Calculated properties

Compound  Case  Theory  Remark  Arrhenius parameter E_a for the rate constant from the adsorbed state at 250 °C [eV]  log10 of the first-order rate constant for reaction of the adsorbed species, in s⁻¹, at 250 °C  log10 of the reverse rate constant in s⁻¹ at 250 °C  log10 of the reaction probability at 250 °C
SiOCH model surface of methylated a-SiO₂ (2.8 Si-CH₃/nm², 1.4 OH/nm²)  reaction Ru(tmm)(CO)3 → Ru(tmm)(CO)2* + CO (Ru(tmm)(CO)3 = tricarbonyl(trimethylenemethane)ruthenium) at a full inhibitor layer of HCOOH (bound by HCOOH + OH* → CHO2* + H2O; 1.4 per nm²), 1.45 nm² cell, gas at 10 Pa  transition-state theory on ωB97M-V//r²SCAN+rVV10  not checked against measurements; an unconfirmed saddle; one patch of a glass that a learned potential made; the slab may have a lower form; with estimated vibrations  1.60  -2.4  8.0  -15.6